{"formula": "InGaZnO4 in the amorphous state", "case": "In atom (neighbours O at 2.06, 2.09, 2.11, 2.17 and 2.18 Å; nearest metal Ga at 2.91 Å; 2.55 Å from the defect) at interstitial H (charge +1; as a hydroxyl; nearest metals In at 2.6 Å, In at 2.6 Å, In at 2.8 Å, Ga at 3.3 Å and In at 3.3 Å)", "xc": "HSE06 on r²SCAN geometries", "remark": "such values missed their lab check, which had only other elements; a learned potential made the glass", "C_Q(¹¹⁵In) [MHz]": 299, "asymmetry ηQ of the quadrupole coupling tensor": 0.55}